DFT results

CaNi2CuZn2 (Cmmm)
functional: phonons alone in r2SCAN, at 300 K
mean free path of conduction electrons at 300 K with the r2SCAN meta-GGA: 12.8 nm

YHg2 (P-62m)
functional: GGA-PBEsol
ρ: 11.77 g cm⁻³
D(EF): 0.30 per eV per atom

(SF3)(BF4) (P3)
functional: r2SCAN+rVV10
heat of formation: -2.37 eV/atom
experiment: (SF3)(BF4) (phase not stated): formation enthalpy = -2025 kJ/mol (298 K)

Ni4VO4(PO4)F2 (P2_1/c)
functional: r2SCAN+U
ρ: 4.49 g cm⁻³
decomposition energy (negative if stable): 43 meV/atom

NiSc4N3 (P4mm), spin-orbit: if heavy
functional: r²SCAN
minimum eigenvalue of the electron-phonon resistivity tensor ρe-ph at 300 K: 13.09 uOhm cm
resistivity anisotropy ρ_max/ρ_min: 39.89
phonon-limited resistivity at 77 K from the Ziman formula (r2SCAN, including any spin-orbit correction): 2.17 uOhm cm
relative increase in electron-phonon resistivity with temperature at 300 K in r²SCAN (spin-orbit correction included, if any): 0.413 % per K
electron transport relaxation time τtr at 300 K (Drude model, r2SCAN, incl. any SOC correction): 27.0 fs
ħω_p (r2SCAN, incl. any SOC correction): 3.06 eV

rock salt SnP
functional: GGA-PBEsol
magnetization M: 0.00 μB/atom

Pr23Os7Tl4 (P6_3mc)
functional: GGA-PBEsol
elastic shear modulus: 22 GPa
Young modulus: 60 GPa

Zr3SeS5 (P31m)
functional: r2SCAN+rVV10
average volume per atom: 23.4 Å3/atom